Calculated properties

Ba3FeSn2O9 in P-3m1, at 10 GPa; DFT (r2SCAN); density of states N(E) averaged over approximately E_F ± 0.4 eV: 0.094 states/eV per atom; DOS spin polarization near E_F: 98.98 %; largest local spin magnetic moment μ_spin: 3.450 μB
Ta3B2 in P4/mbm; DFT (r2SCAN); unit-cell parameter a: 6.188 Å; lattice parameter c: 3.293 Å; ρ: 14.87 g/cm^3; mean distance to the closest neighbouring atom: 2.241 Å; shortest center-to-vertex distance in the Ta coordination polyhedron: 2.451 Å; longest center-to-vertex distance in the Ta coordination polyhedron: 2.812 Å; vs lab value: a = 6.184 Å (U3Si2 type), density = 15 g/cm³ (X-ray)
PdAgZnIn in F-43m, cubic; hybrid DFT (HSE06); elastic tensor component C44: 48.43 GPa; ν (Hill average): 0.399
In3P2As in I4/mmm, tetragonal; hybrid DFT (HSE06) (remark: doubtful: it includes the strain energy of another functional's geometry); formation enthalpy: -0.03 eV per atom
Sr2NiH4 in I4/mmm, tetragonal; DFT (r2SCAN); volume per atom: 14.4 Å³ per atom
In3TiSn2O6 in C2/c, monoclinic; PBEsol+DMFT; max. long-lived d moment (PM state): 0.381 μB; largest instantaneous d-shell magnetic moment: 1.393 μB; quasiparticle mass enhancement 1/Z: 1.463
ZrCrRh2 in Pmmm; PET-OMat-S (machine-learned potential); K_0: 163 GPa
Cu3Au-type Ni3Sn, ε_biax = +1% in the (001) plane; optB88-vdW; Fermi velocity averaged over the Fermi surface: 1.410 10⁵ m/s
AgAl4 in R-3m, rhombohedral; DFT (r2SCAN); unit-cell parameter a: 2.864 Å; lattice parameter c: 34.14 Å; ρ: 4.432 g/cm^3; mean distance to the closest neighbouring atom: 2.809 Å
InTlF6 in R-3, rhombohedral; hybrid DFT (HSE06); calculated E_g (direct): 4.659 eV
zinc orthosilicate-V in Imma, orthorhombic, ε_biax = -1.5% in the (001) plane; DFT (PBEsol); E(ε) − E(0): 4.202 meV/atom; mean in-plane stress σ_∥ (positive = tensile): -4.531 GPa
CH4N2O in P21212, orthorhombic; optB88-vdW; average electron effective mass: 1.02 m0
zinc-blende SiGe in F-43m, +2% uniaxial strain along [001]; DFT (r2SCAN); average electron effective mass: 0.27 m0
Sr2Y2O5 in P4/mmm; DFT (PBEsol) (remark: without LO-TO splitting); ω_max(Γ): 710 cm^-1
RhAuCu4 in Pmmm, orthorhombic, (001) in-plane biaxial strain of +3%, no out-of-plane cell relaxation; DFT (r2SCAN); calculated E_gap: 0.00 eV
Ag5Pt4Ni in Pmmm, orthorhombic; DFT (PBEsol); net spin moment: 0.04 Bohr magnetons per atom